First-principles data

PBEsol on rescaled r2SCAN geometries run on copper (Fm-3m), interstitial hydrogen atom paired with a substitutional sulfur atom on the copper site, 108-atom host supercell (remark: not checked against measurements) finished: Eb of the most stable configuration found (Eb > 0 for attraction) = 0.007 eV
transition-state theory on PBE0-D3(BJ) run on the gas-phase reaction SiMe2(OMe)2 + NH3 → SiMe(NH2)(OMe)2 + CH4 (remark: not checked against measurements; the barrier from the reactants' complex may be much higher) finished: lg(k′/s⁻¹) at 200 °C and 100 Pa coreactant partial pressure, pseudo-first-order = -19.2, lg(k′/s⁻¹) at 300 °C and 100 Pa coreactant partial pressure, pseudo-first-order = -15.4, lg(k′/s⁻¹) at 400 °C and 100 Pa coreactant partial pressure, pseudo-first-order = -12.8
r2SCAN meta-GGA run on amorphous In-Ga oxide (In:Ga = 1:1), In atom (bonded to 5 O; to 6 O without the defect; 2.50 Å from the defect) at an O vacancy (charge 0; the missing O was bonded to 3 In and 1 Ga; nearest metals Ga at 1.8 Å, In at 1.8 Å, In at 2.2 Å, In at 2.5 Å and Ga at 3.3 Å) (remark: not checked against measurements; a learned potential made the glass; with the core hole its sign may differ) finished: initial-state ΔBE(In 1s) vs. the In mean in the defect-free film = 0.37 eV, initial-state chemical shift of the In 1s XPS binding energy from the same atom's defect-free value = 0.18 eV
HSE06 ΔSCF on r2SCAN+rVV10 geometries run on dehydrated a-SiO2 surface carrying free OH groups (1.4 per nm²) alongside strained, exposed Si atoms, C atom (in C6H10; bonded to 2 H and 2 C; one of 2 alike) of reacted 3-hexyne (inserted into a surface Si-O bond), 0.69 nm⁻² coverage (remark: not checked against measurements; one small patch, and a learned potential made the glass; the surface is metastable, as it has a lower form; other products may be lower) finished: core-level C 1s binding-energy shift (relative to C bonded to 2 H and 2 C in gaseous hexyne) = -0.64 eV
r2SCAN meta-GGA run on a-InGaZnO4 at a low density of 5.24 g/cm³, 24 Ga atoms, quenched sample no. 7, free of defects (remark: not checked against measurements; a learned potential made the glass) finished: atom-to-atom spread (1σ) of the initial-state Ga 1s shift = 0.19 eV, lowest initial-state Ga 1s BE shift relative to the site average = -0.44 eV, largest upward shift of the Ga 1s core-level binding energy from its site-averaged value (initial-state model) = 0.41 eV
HSE06 (partly with r2SCAN force constants) + T-matrix run on zinc-blende aluminum phosphide (F-43m), Al-site Be, net charge -1 e (remark: not checked against measurements; the defect's scattering is probably a little low; a weak resonance can come from the cell's size) finished: phonon-scattering resonance frequency f_res = 6.4 THz
transition-state theory on r2SCAN+rVV10 run on clean C54-TiSi2(001) surface, reaction MoCl5 → MoCl3* + Cl* + Cl* (in which further bonds part too), surface cell area 1.57 nm², p = 10 Pa (remark: this method missed its lab check on sticking probabilities; other bonds change too; the slab has a lower form) finished: Arrhenius activation energy of the reaction from the adsorbed state at 250 °C = 0.23 eV, log10 of the forward prefactor in s⁻¹ at 250 °C, with the adsorbed state as the initial state = 12.6, log10 of the surface reaction rate constant relative to the adsorbed state, k in s⁻¹, T = 250 °C = 10.4, log10 of the back-reaction rate constant in s⁻¹ at 250 °C = 5.3, log10 of the probability of reaction per gas-surface collision at 250 °C = 0.0
rev-vdW-DF2 run on adsorbed Al(CH3)Cl2 on W(110) (remark: this method missed its lab check; some starts fell apart, so it may be short-lived) finished: adsorption energy E_ads (negative = bound) = -2.38 eV, E_form using solid Al and CH4, HCl and H2 gases as references = -3.92 eV
PBE0-D3(BJ)//ωB97X-D3(BJ) run on EI fragmentation of gaseous Pd(OH) to Pd⁺ (Pd(OH) + e⁻ → Pd⁺ + OH + 2e⁻) (remark: not checked against measurements) finished: reaction threshold energy from thermochemistry at 0 K = 10.59 eV
r2SCAN with semicore states run on Ga-Zn-O in the amorphous phase (Ga:Zn at. ratio 5:1), O atom (bonded to 3 Ga at 1.87 to 1.97 Å), quenched sample no. 2, free of defects (remark: such values missed their lab check; a learned potential made the glass) finished: ¹⁷O NMR quadrupolar coupling parameter C_Q = 6.32 MHz
r2SCAN+SOC run on orthorhombic Ni3Sb, cell chosen so that a < b (remark: not checked against measurements) finished: G/A (ballistic) across (001) = 0.848 ×10¹⁵ S/m², G/A (ballistic) across (100) = 0.960 ×10¹⁵ S/m², G/A (ballistic) across (010) = 0.725 ×10¹⁵ S/m², G/A (ballistic) across (110) = 0.912 ×10¹⁵ S/m², G/A (ballistic) across (101) = 0.947 ×10¹⁵ S/m², G/A (ballistic) across (011) = 0.785 ×10¹⁵ S/m²
DD-r2SCAN run on α-alumina, interstitial C atom, spin magnetic moments of 1 and 0 μB in charge states +1 and 0, respectively, metastable in charge state +1 (remark: one charge is never the lowest (negative U); a lower electronic state was found; such values missed their lab check) finished: lattice relaxation energy in charge state +1, starting from the relaxed structure of charge state 0 = 1.55 eV, Huang–Rhys factor for lattice relaxation after the charge-state change 0 → +1, evaluated in charge state +1 = 19, effective mode energy in charge state +1, one-dimensional +1/0 configuration coordinate = 75 meV, lattice relaxation energy in charge state 0, starting from the relaxed structure of charge state +1 = 1.60 eV, Huang–Rhys factor for lattice relaxation after the charge-state change +1 → 0, evaluated in charge state 0 = 20, effective mode energy in charge state 0, one-dimensional +1/0 configuration coordinate = 75 meV
transition-state theory on optB88-vdW//r2SCAN+rVV10 run on Si(100)-(2×1) with Cl-Si-Si-Cl surface dimers (one Cl per dimer atom), aniline adsorbed, surface cell area 1.18 nm², p = 10 Pa (remark: not checked against measurements) finished: log10 of the equilibrium fractional coverage by the intact molecule at 250 °C, ignoring reactions = -8.2
LAK ΔSCF on r2SCAN geometries run on In-Ga-Zn oxide (amorphous, 1:1:4 metal atomic ratio), O atom (neighbours Zn at 2.01 Å (which has 4 O), Zn at 2.03 Å (4 O), In at 2.14 Å (5 O), In at 2.22 Å (5 O)), quenched sample no. 1, free of defects (remark: not checked against measurements; a learned potential made the glass) finished: ΔEB(O 1s) with respect to the pristine-film O average = 0.30 eV
rev-vdW-DF2 run on reaction Al(N(CH3)2)I2* → AlI2* + N(CH3)2* on Al-terminated θ-CuAl2(001) (remark: this method missed its lab check) finished: activation energy from the adsorbed reactant = 0.89 eV, transition-state energy relative to the gas-phase reactant = -1.53 eV
DFT (PBEsol) run on hafnium oxide (P2_1/c), shear along [100] on (011) with the remaining stresses relaxed, baddeleyite cell with a < b < c and β = 100° (remark: not checked against measurements; the functionals may not fail in the same way) finished: engineering shear strain at peak shear stress = 14 %
rev-vdW-DF2//r2SCAN+rVV10 run on F-covered Mo(110) at a coverage of 10.7 F atoms/nm², starting from the clean surface, removal of one surface atom as Mo(g), lateral cell area of 0.84 nm² (remark: not checked against measurements; an upper bound) finished: lowest removal energy found among the sites, with any ligands supplied by the surface = 7.03 eV
r2SCAN+rVV10 run on Zn-Zr co-doped h-BN-like AlN (4.17% Zn, 4.17% Zr of cation sites), constrained to be planar, fully relaxed Al44Zn2Zr2N48 supercell, one special quasi-random structure (remark: not checked against measurements) finished: unit-cell dimension a = 3.315 angstrom, cell length c = 4.194 angstrom
harmonic transition-state theory on rev-vdW-DF2 run on surface reaction SiCl3I* → SiCl2I* + Cl* on the Si-terminated MnP-type RhSi(011) surface (axes b < a < c) (remark: this method missed its lab check on barriers; further bonds break past the saddle) finished: log10 kf(200 °C) in s⁻¹ = 10.1, log10 kf(300 °C) in s⁻¹ = 10.6, log10 kf(400 °C) in s⁻¹ = 10.9, log10 of the reverse reaction rate per site in s⁻¹ at unit coverages and 300 °C = -2.4, log10 of the fraction of gas-phase collisions with the surface that lead to reaction at 300 °C = -0.7
ωB97M-V//PBE0-D3(BJ) run on gas-phase reaction BH2F → BHF + H (remark: not checked against measurements) finished: 298 K enthalpy of reaction = 441.2 kJ/mol
RPBE//rev-vdW-DF2 run on adsorbed Pt(CH2)(CH3) on Pt(111) (remark: the same calculation in rev-vdW-DF2 missed its lab check) finished: formation energy referenced to solid Pt and gas-phase CH4 and H2 = 2.05 eV
scalar-relativistic r2SCAN run on an isolated pair of neutral B and Hg atoms, lowest electronic state found finished: highest occupied one-electron energy level at an internuclear separation of 0.2 Å = -5.67 eV, highest occupied one-electron energy level at an internuclear separation of 0.25 Å = -5.60 eV, highest occupied one-electron energy level at an internuclear separation of 0.3 Å = -5.30 eV, highest occupied one-electron energy level at an internuclear separation of 0.35 Å = -5.00 eV, highest occupied one-electron energy level at an internuclear separation of 0.4 Å = -4.85 eV, highest occupied one-electron energy level at an internuclear separation of 0.45 Å = -4.79 eV
r2SCAN on HSE06 geometries run on rutile SnO2 (P42/mnm), Ti on Sn's site, charge +1, spin 1/2, about C2v symmetry, nucleus: Sn with 6 O at 2.06 to 2.09 Å, 3.73 Å from the atom with the most spin, mean of 2 alike (remark: the isotropic part lacks core polarization) finished: ¹¹⁹Sn isotropic hyperfine parameter = 25.9 MHz, anisotropic ¹¹⁹Sn hyperfine coupling constant b (A∥ = a + 2b) = -0.39 MHz
r2SCAN-D4//PBE0-D3(BJ) run on gas-phase reaction Al(thd)3 → Al(thd)2 + thd, thd: 2,2,6,6-tetramethyl-3,5-heptanedionato (remark: not checked against measurements; the program warned about an electronic state) finished: bond strength as the dissociation enthalpy at T = 298 K = 427.2 kJ/mol